With r²SCAN+D3(BJ)-ATM, we obtain for La4S2TeSeH4 (space group C2/m) (+2.4% biaxial strain in the (001) plane) an E(ε) − E(0) of 11.14 meV/atom and a mean biaxial stress (tension positive) of 3.634 GPa.
Calculations on AlBN2 (space group P3m1) (+1% biaxial strain in the (0001) plane, other dimensions held) with LDA yield an E(ε) − E(0) of 3.073 meV/atom and a mean biaxial stress (tension positive) of 6.028 GPa.